[r²SCAN+rVV10] am-Ta2O5 with a surface OH concentration of 4.7 per nm², N atom (in C12H29N3Ta; bonded to C and Ta) of the adsorbed product of the step O-H* + Ta(NtBu)(NEt2)3 → O-Ta(NtBu)(NEt2)2* + HNEt2, surface coverage 0.79 nm⁻² (remark: one small patch, and a learned potential made the glass; the surface is metastable, as it has a lower form; the product may have lower forms): bond distance R(N–C) = 1.44 Å, bond distance R(N–Ta) = 1.80 Å, perpendicular height above the outermost heavy atom of the adsorbate-free substrate = 0.3 Å
[r²SCAN+rVV10] pristine (-111) facet of m-HfO2, N atom (in C2H6N; bonded to 2 C, and to Hf of the surface) of the adsorbed product of the step Sn(NMe2)4 → Sn(NMe2)3* + NMe2*, surface coverage 0.76 nm⁻² (remark: the product may have lower forms): bond distance R(N–C) = 1.45 Å, length of the N-Hf bond to the substrate = 2.08 Å, perpendicular height above the outermost heavy atom of the adsorbate-free substrate = 1.3 Å